Ti6C3N2 (C2/m), (110) surface, 8.7 Å film / r²SCAN / mean distance to the nearest neighbour 2.005 Å / distance between the film's outermost nuclei 7.674 Å / shortest distance between two atoms 1.904 Å
trigonal WTiSiC3(11-20) (P3m1), film thickness 4.7 Å / r²SCAN / mean distance to the nearest neighbour 1.893 Å / distance between the film's outermost nuclei 3.342 Å / shortest distance between two atoms 1.783 Å
tetragonal TbNi2B2C(100) (I4/mmm), film thickness 5.2 Å / GGA-PBEsol / mean distance to the nearest neighbour 1.819 Å / distance between the film's outermost nuclei 3.656 Å / shortest distance between two atoms 1.451 Å
orthorhombic Ag2SiS3(100) (Cmc21), film thickness 17.1 Å / HSE / mean distance to the nearest neighbour 2.244 Å / distance between the film's outermost nuclei 15.46 Å / shortest distance between two atoms 2.074 Å
orthorhombic Fe5Ir(100) (Cmmm), film thickness 6.1 Å / GGA-PBEsol / mean distance to the nearest neighbour 2.435 Å / distance between the film's outermost nuclei 4.014 Å / shortest distance between two atoms 2.409 Å
monoclinic bismuth selenoiodide (BiSeI) (P21/m), sheet, 2 ML / HSE06+D3 / mean distance to the nearest neighbour 2.934 Å / height between the outermost atoms 10.94 Å / mean spacing of the layers 7.032 Å
orthorhombic YAgSe2(001) (P212121), film thickness 20.4 Å / HSE / mean distance to the nearest neighbour 2.691 Å / distance between the film's outermost nuclei 20.24 Å / shortest distance between two atoms 2.522 Å
rhombohedral In2Ga2N3As(11-20) (R3m), film thickness 7.1 Å / r²SCAN / mean distance to the nearest neighbour 2.011 Å / distance between the film's outermost nuclei 6.798 Å / shortest distance between two atoms 1.849 Å